Simulation summary

| Compound | System | Functional | Remark | Result |
|---|---|---|---|---|
| pristine TiN (100) facet | N atom (in C3H8N; bonded to 2 C, and to Ti of the surface) of the adsorbed product of the step Zr(NEtMe)4 → Zr(NEtMe)3* + NEtMe*, coverage 0.86 per nm² | r²SCAN+rVV10 | the product may have lower forms | bond length N-C 1.44 Å; bond length N-Ti (to the surface) 1.98 Å; height above the adsorbate-free surface's top heavy atom 2.1 Å |
| H_fcc/Ru(0001) at θ_H = 1 | N atom (in a molecule with no bond to the surface; bonded to 2 C and Si) of intact adsorbed trimethyl(pyrrolidino)silane, coverage 0.99 per nm² | r²SCAN+rVV10 | - | bond length N-C 1.47 Å; bond length N-Si 1.75 Å; height above the adsorbate-free surface's top heavy atom 3.8 Å |
| hydroxylated α-Al2O3(0001), with 15.3 bridging OH per nm² | N atom (in C4H12N2Sb; bonded to 2 C and Sb; accepting an H bond from O; one of 2 alike) of the adsorbed product of the step O-H* + Sb(NMe2)3 → O-Sb(NMe2)2* + HNMe2, coverage 0.73 per nm² | r²SCAN+rVV10 | the product may have lower forms | bond length N-C 1.45 Å; bond length N-Sb 2.09 Å; hydrogen-bond length from H to its acceptor (accepted from O) 1.84 Å; height above the adsorbate-free surface's top heavy atom 2.5 Å |
| bare monoclinic HfO2(001) | N atom (bonded to 2 C and Si, and to Hf of the surface) of intact adsorbed SiMe3(NMe2), coverage 0.95 per nm² | r²SCAN+rVV10 | the surface is metastable, as it has a lower form; a bond of the surface opens | bond length N-C 1.49 Å; bond length N-Si 1.84 Å; bond length N-Hf (to the surface) 2.36 Å; height above the adsorbate-free surface's top heavy atom 1.8 Å |
| amorphous InGaZnO4 with 6.9 OH per nm² | N atom (in C8H19N2Ta; bonded to C and Ta) of the adsorbed product of the step O-H* + O-Ta(NtBu)(NEt2)2* → (O)2Ta(NtBu)(NEt2)* + HNEt2 (earlier: Ta(NtBu)(NEt2)3 binds at O-H and loses NEt2 as HNEt2), coverage 0.86 per nm² | r²SCAN+rVV10 | one small patch, and a learned potential made the glass; the surface is metastable, as it has a lower form; the product may have lower forms | bond length N-C 1.43 Å; bond length N-Ta 1.78 Å; height above the adsorbate-free surface's top heavy atom 2.1 Å |